Calculated properties

Crystal & System & Theory & Remark & Result \\
\hline
a-SiO$_2$ slab with 4.1 surface OH per nm² & reaction [C8H17O3P]H* + MoO2Cl2 → [C8H17O3P]MoO2Cl* + HCl at a full inhibitor layer of octylphosphonic acid (bound by OctPO3H2 + OH* → PC8H18O3* + H2O; 4.1 per nm²), 1.45 nm² of surface per supercell & optB88-vdW//r²SCAN+rVV10 & not checked against measurements; an unconfirmed saddle; one patch of a glass that a learned potential made; the slab has a lower form & transition-state energy (relative to the separated reactants) 0.32 eV; activation barrier (from the adsorbed state) 0.96 eV \\
a-HfO$_2$ slab with 6.7 surface OH per nm² & reaction Hf(NMe2)4 → HfC8H24N4(H)* (in which the surface's O-H bond parts, with what it took from the surface in brackets; Hf(NMe2)4 = tetrakis(dimethylamido)hafnium) at a full inhibitor layer of benzoic acid (bound by PhCOOH + OH* → C7H5O2* + H2O; 5.0 per nm²), less one molecule per cell,, 1.19 nm² of surface per supercell & optB88-vdW//r²SCAN+rVV10 & not checked against measurements; from a constrained structure, not a true saddle; one patch of a glass that a learned potential made & transition-state energy (relative to the separated reactants) 0.57 eV; activation barrier (from the adsorbed state) 1.57 eV \\
bare TiN(100) & reaction ZrCp(NMe2)3 → Zr(C5H5)(NMe2)2* + NMe2* (ZrCp(NMe2)3 = (cyclopentadienyl)tris(dimethylamido)zirconium) at a full inhibitor layer of butanethiol (bound by BuSH → C4H9S* + ½ H2; 5.6 per nm²), 1.78 nm² cell & r²SCAN+rVV10 & not checked against measurements; a surface atom is drawn up, over an unknown barrier; from a constrained structure, not a true saddle; its electronic state is in doubt; the inhibitors move aside, over an unknown barrier; the reference layer relaxed to a lower form & transition-state energy (relative to the separated reactants) 5.31 eV; activation barrier (from the adsorbed state) 5.86 eV; shift of the transition-state energy by the inhibitor (inhibited less uninhibited surface, each at its best site) 6.95 eV \\
amorphous Al2O3 with 7.2 OH per nm² & reaction O-H* + ZnEt2 → O-ZnEt* + C2H6 (ZnEt2 = diethylzinc) at a full inhibitor layer of aniline (bound by aniline + OH* → C6H6N* + H2O; 4.5 per nm²), 1.11 nm² cell & rev-vdW-DF2//r²SCAN+rVV10 & not checked against measurements; one patch of a glass that a learned potential made; the slab has a lower form & transition-state energy (relative to the separated reactants) 1.74 eV; activation barrier (from the adsorbed state) 2.14 eV; shift of the transition-state energy by the inhibitor (inhibited less uninhibited surface, each at its best site) 2.16 eV; reaction energy (from the separated reactants to the adsorbed products) -0.83 eV; reaction energy (from the separated reactants to the separated products) -0.62 eV \\
clean Pt(111) surface & reaction Hf(NMe2)4 → C8H23HfN4* + H* (by C-H scission; Hf(NMe2)4 = tetrakis(dimethylamido)hafnium) at a full inhibitor layer of acetic acid (bound by AcOH → C2H3O2* + ½ H2; 7.2 per nm²), less one molecule per cell,, 1.67 nm² of surface per supercell & rev-vdW-DF2//r²SCAN+rVV10 & not checked against measurements; from a constrained structure, not a true saddle & transition-state energy (relative to the separated reactants) 0.49 eV; activation barrier (from the adsorbed state) 1.61 eV; shift of the transition-state energy by the inhibitor (inhibited less uninhibited surface, each at its best site) 3.25 eV \\
Si$_{0.5}$Ge$_{0.5}$(100) whose mixed Si-Ge dimers bear OH on Si and H on Ge, on alternating sides of the row & reaction O-[C3H9Si]* + HfCl4 → O-HfCl3* + [C3H9Si]Cl at a full inhibitor layer of (dimethylamino)trimethylsilane (bound by SiMe3(NMe2) + H* → SiC3H9* + C2H7N; 3.3 per nm²), less one molecule per cell,, 1.22 nm² of surface per supercell & ωB97M-V//r²SCAN+rVV10 & not checked against measurements; one random arrangement of the alloy & transition-state energy (relative to the separated reactants) 0.94 eV; activation barrier (from the adsorbed state) 2.28 eV; reaction energy (from the separated reactants to the adsorbed products) 0.04 eV; reaction energy (from the separated reactants to the separated products) -0.03 eV \\
clean W(110) surface & reaction [C4H9S]* + HfCp2Cl2 → Cl* + [C4H9S]Hf(C5H5)2Cl (HfCp2Cl2 = dichlorobis(cyclopentadienyl)hafnium) at a full inhibitor layer of butanethiol (bound by BuSH → C4H9S* + ½ H2; 6.1 per nm²), less one molecule per cell,, 1.48 nm² of surface per supercell & optB88-vdW//r²SCAN+rVV10 & not checked against measurements; from a constrained structure, not a true saddle; the reference layer relaxed to a lower form & transition-state energy (relative to the separated reactants) 4.38 eV; activation barrier (from the adsorbed state) 5.21 eV \\
bare Cu(111) & reaction Co(CO)3(NO) → Co(CO)3* + NO* at a full inhibitor layer of aniline (bound by aniline → C6H6N* + ½ H2; 5.4 per nm²), less one molecule per cell,, 1.48 nm² cell & r²SCAN+rVV10 & not checked against measurements; from a constrained structure, not a true saddle; the top may be a constrained point on the way into the layer & transition-state energy (relative to the separated reactants) 0.72 eV; shift of the transition-state energy by the inhibitor (inhibited less uninhibited surface, each at its best site) 1.48 eV \\
disordered RuO$_2$ layer on Ru(0001), with 3.8 OH per nm² (a model of ruthenium's native oxide) & reaction [C4H9S]* + Hf(NMe2)4 → NMe2* + [C4H9S]Hf(NMe2)3 (Hf(NMe2)4 = tetrakis(dimethylamido)hafnium) at a full inhibitor layer of butanethiol (bound by BuSH + OH* → C4H9S* + H2O; 3.8 per nm²), less one molecule per cell,, 1.57 nm² of surface per supercell & r²SCAN+rVV10 & not checked against measurements; from a constrained structure, not a true saddle; its electronic state is in doubt; one patch of a glass that a learned potential made; the reference layer relaxed to a lower form; the true top may be higher & transition-state energy (relative to the separated reactants) -0.83 eV \\
wurtzite-type CoO(0001) surface with a bridging OH coverage of 5.7 nm⁻² (model of the native oxide of Co) & reaction O-[C6H11]* + MoCl5 → O-MoCl4* + [C6H11]Cl* at a full inhibitor layer of 3-hexyne (bound by hexyne + H* → C6H11*; 2.8 per nm²), 1.40 nm² of surface per supercell & HSE06-D3(BJ)//r²SCAN+rVV10 & not checked against measurements; a higher saddle may lie on the way; an unconfirmed saddle; other bonds change too & transition-state energy (relative to the separated reactants) 1.65 eV \\
clean Ru(0001) surface & reaction Ru(tmm)(CO)3 → Ru(tmm)(CO)2* + CO* (Ru(tmm)(CO)3 = tricarbonyl(trimethylenemethane)ruthenium) at a full inhibitor layer of butyl(dimethylamino)dimethylsilane (bound by SiMe2(nBu)(NMe2) → SiC8H20N* + ½ H2; 1.9 per nm²), 1.57 nm² of surface per supercell & rev-vdW-DF2//r²SCAN+rVV10 & not checked against measurements; the inhibitors move aside, over an unknown barrier; the top may be a constrained point on the way into the layer & transition-state energy (relative to the separated reactants) 0.08 eV; shift of the transition-state energy by the inhibitor (inhibited less uninhibited surface, each at its best site) 3.42 eV \\
clean Co(0001) surface & reaction Ru(acac)2(CO)2 → Ru(acac)(CO)2* + acac* (Ru(acac)2(CO)2 = bis(acetylacetonato)dicarbonylruthenium), 1.47 nm² of surface per supercell & RPBE//r²SCAN+rVV10 & r2SCAN+rVV10 missed its lab check on barriers; a higher saddle may lie on the way & transition-state energy (relative to the separated reactants) 2.87 eV \\
a-Si$_3$N$_4$ with 4.3 NH$_2$/nm² and 4.3 NH/nm² & reaction N-H* + Ru(EtCp)2 → N-Ru(EtCp)* + EtCpH (Ru(EtCp)2 = bis(ethylcyclopentadienyl)ruthenium) at a full inhibitor layer of (3-aminopropyl)triethoxysilane (bound by APTES → SiC9H22NO3* + H*; 1.7 per nm²), less one molecule per cell,, 1.16 nm² of surface per supercell & ωB97M-V//r²SCAN+rVV10 & not checked against measurements; an unconfirmed saddle; its edge-sharing tetrahedra may be unusually reactive; one patch of a glass that a learned potential made; the slab has a lower form & transition-state energy (relative to the separated reactants) 1.70 eV; activation barrier (from the adsorbed state) 3.09 eV; shift of the transition-state energy by the inhibitor (inhibited less uninhibited surface, each at its best site) -0.29 eV \\
AlN(0001), with NH2 on three in four of the top Al atoms and NH3 on the rest, carrying the product of N-H* + Ru(cymene)(chd) → N-Ru(cymene)(chd·H)* & reaction Ru(cymene)(chd·H)* + H2 → RuH(cymene)* + chd·H2, 1.00 nm² of surface per supercell & optB88-vdW//r²SCAN+rVV10 & not checked against measurements; a higher saddle may lie on the way; a lower path may exist; the polar slab has an unscreened field; the precursor's own reaction is doubtful & transition-state energy (relative to the separated reactants) 1.18 eV; largest barrier from a minimum on the path itself 0.28 eV \\
bare Mo(110) & reaction Ta(NtBu)(NMe2)3 → C10H26N4Ta* + H* (by C-H scission; Ta(NtBu)(NMe2)3 = (tert-butylimido)tris(dimethylamido)tantalum) at a full inhibitor layer of butanethiol (bound by BuSH → C4H9S* + ½ H2; 5.9 per nm²), 1.54 nm² cell & r²SCAN+rVV10 & not checked against measurements; from a constrained structure, not a true saddle; the inhibitors move aside, over an unknown barrier & transition-state energy (relative to the separated reactants) 5.89 eV; activation barrier (from the adsorbed state) 6.55 eV; shift of the transition-state energy by the inhibitor (inhibited less uninhibited surface, each at its best site) 9.39 eV \\
hydroxylated h-La$_2$O$_3$(0001) with 10.0 OH nm⁻² & reaction Ru(tmm)(CO)3 → RuC7H6O3* (in which the surface's O-H bond parts; Ru(tmm)(CO)3 = tricarbonyl(trimethylenemethane)ruthenium) at a full inhibitor layer of aniline (bound by aniline + OH* → C6H6N* + H2O; 3.3 per nm²), less one molecule per cell,, 1.20 nm² of surface per supercell & optB88-vdW//r²SCAN+rVV10 & not checked against measurements; the slab has a lower form; the surface has many forms, and lower ones may exist & transition-state energy (relative to the separated reactants) -0.02 eV; activation barrier (from the adsorbed state) 0.95 eV; shift of the transition-state energy by the inhibitor (inhibited less uninhibited surface, each at its best site) 0.20 eV \\